Computed values

At the DD-PBE0 on HSE06 geometries level, Ta substituting for Al in wurtzite AlN (charge 0, spin 1, about C3v symmetry, nucleus: Al with 4 N at 1.87 to 1.92 Å, 2.88 Å from the atom with the most spin, mean of 3 alike) (remark: the isotropic part lacks core polarization) shows an isotropic ²⁷Al hyperfine coupling a of 11.7 MHz and an axial ²⁷Al hyperfine coupling b (A∥ = a + 2b) of -0.27 MHz. According to r2SCAN on HSE06 geometries, an Y–vacancy defect pair (Y_Al–V_O) in α-Al2O3 (charge +1, spin 1/2, about C1 symmetry, nucleus: Al with 5 O at 1.79 to 1.98 Å, 2.94 Å from the atom with the most spin) (remark: the isotropic part lacks core polarization) has an isotropic ²⁷Al hyperfine coupling a of 48.7 MHz and an axial ²⁷Al hyperfine coupling b (A∥ = a + 2b) of 8.07 MHz. According to DFT-HSE06, an Al–La defect pair (Al_Hf–La_Hf) in m-HfO2 (charge -1, spin 1/2, about C1 symmetry, nucleus: Al with 6 O at 1.85 to 2.22 Å, part of the defect, 1.87 Å from the atom with the most spin) (remark: this charge is never the stable one; the isotropic part lacks core polarization) has an isotropic ²⁷Al hyperfine coupling a of -12.2 MHz and an axial ²⁷Al hyperfine coupling b (A∥ = a + 2b) of 0.83 MHz. According to r2SCAN on HSE06 geometries, an Al–Al defect pair (Al_Y–Al_Y) in C-type Y2O3 (charge -1, spin 1/2, on the Y site with 6 O at a mean 2.28 Å and the Y site with 6 O at a mean 2.28 Å, about C1 symmetry, nucleus: Al with 4 O at 1.82 to 1.86 Å, part of the defect, 3.26 Å from the atom with the most spin) (remark: the isotropic part lacks core polarization) has an isotropic ²⁷Al hyperfine coupling a of 31.4 MHz and an axial ²⁷Al hyperfine coupling b (A∥ = a + 2b) of 0.65 MHz. At the DD-PBE0 on HSE06 geometries level, an Al–W defect pair (Al_Zr–W_Hf) in HfZrO4 in #7 (polar orthorhombic phase, Hf and Zr in alternate (001) planes, charge -1, spin 1, about C1 symmetry, nucleus: Al with 6 O at 1.89 to 2.08 Å, part of the defect, 3.19 Å from the atom with the most spin) (remark: the isotropic part lacks core polarization) shows an isotropic ²⁷Al hyperfine coupling a of 11.6 MHz and an axial ²⁷Al hyperfine coupling b (A∥ = a + 2b) of 0.75 MHz. At the PBEsol on HSE06 geometries level, an Al–Cd defect pair (Al_Ga–Cd_Ga) in wurtzite GaN in #186 (charge 0, spin 1/2, about Cs symmetry, nucleus: Al with 4 N at 1.85 to 1.91 Å, part of the defect, 3.38 Å from the atom with the most spin) (remark: the isotropic part lacks core polarization) shows an isotropic ²⁷Al hyperfine coupling a of -1.80 MHz and an axial ²⁷Al hyperfine coupling b (A∥ = a + 2b) of -0.28 MHz. At the DD-PBE0 on HSE06 geometries level, Al on C's site next to interstitial C in C in Fd-3m (charge 0, spin 1/2, about C1 symmetry, nucleus: Al with 5 C at 1.79 to 2.24 Å, part of the defect, 4.11 Å from the atom with the most spin) (remark: the isotropic part lacks core polarization) shows an isotropic ²⁷Al hyperfine coupling a of 1.45 MHz and an axial ²⁷Al hyperfine coupling b (A∥ = a + 2b) of 1.23 MHz. According to r2SCAN on HSE06 geometries, an Al–Sn defect pair (Al_Si–Sn_Si) in low quartz (SiO2) (charge +1, spin 1, about C1 symmetry, nucleus: Al with 4 O at 1.67 to 1.81 Å, part of the defect, 1.81 Å from the atom with the most spin) (remark: HSE06, which gave the structure, may spread the hole too far; the isotropic part lacks core polarization) has an isotropic ²⁷Al hyperfine coupling a of -26.4 MHz and an axial ²⁷Al hyperfine coupling b (A∥ = a + 2b) of -0.49 MHz. At the DD-PBE0 on HSE06 geometries level, Al on Ge's site next to a vacancy of O in alpha-quartz GeO2 in P3121 (charge 0, spin 1/2, about C1 symmetry, nucleus: Al with 4 O at 1.69 to 1.97 Å, part of the defect, 4.35 Å from the atom with the most spin) (remark: the isotropic part lacks core polarization) shows an isotropic ²⁷Al hyperfine coupling a of -0.27 MHz and an axial ²⁷Al hyperfine coupling b (A∥ = a + 2b) of 0.30 MHz.